(101) surface of α-cristobalite SiO2 with 4.9 Q³ silanols per nm², reaction O-H* + B(OMe)3 → O-B(OMe)2* + MeOH (first ligand exchange), 1.63 nm² cell
functional: transition-state theory on HSE06-D3(BJ)//r2SCAN+rVV10 with a CCSD(T) cluster correction
remark: r2SCAN+rVV10 missed its lab check on barriers
log10(k/s⁻¹) from the adsorbed state at 100 °C: -3.5
log10(k/s⁻¹) from the adsorbed state at 200 °C: -0.4
log10(k/s⁻¹) from the adsorbed state at 300 °C: 1.7
log10(k/s⁻¹) from the adsorbed state at 400 °C: 3.1

Gd-substituted m-phase Hf0.25Zr0.75O2 (P21/c) with a Gd cation fraction of 6.25% and a compensating O-vacancy fraction of 1.56%, stress-free, one quasi-random Zr23Hf7Gd2O63 cell
functional: r2SCAN+rVV10
remark: not checked against measurements
ΔE vs. Pca2_1: -24.4 meV per formula unit